{"compound": "AgCrHfS₄", "space_group": "Imma", "method": "DFT (r2SCAN)", "E_form [eV atom⁻¹]": -1.20}